Compound & Case & Theory & Remark & Result \\
\hline
Mg on Ga's site near the interface of amorphous Al2O3 on amorphous InGa3Zn2O8 & 0.3 Å into the amorphous InGa3Zn2O8 from interface 1, at a site bonded to 4 O & r2SCAN & one site in one model; shallow levels aren't counted & stable charge state at the a-InGa3Zn2O8 VBM 0.00 e; stable defect charge for the Fermi level at the bottom of the conduction band of amorphous InGa3Zn2O8 -1 e \\
V_O complex with 2 N replacing 2 neighboring O, near the a-HfO2/a-InGa3Zn2O8 interface & within non-crystalline HfO2, 0.2 Å from interface no. 1 & HISS & one site in one model; shallow levels aren't counted; includes a wider rearrangement of the stack; the defect moves or rebonds away from this site; a nearby site is lower; a lower state of another sort isn't counted; a more oxidized form may be more stable & stable charge state at the a-InGa3Zn2O8 VBM 6 e \\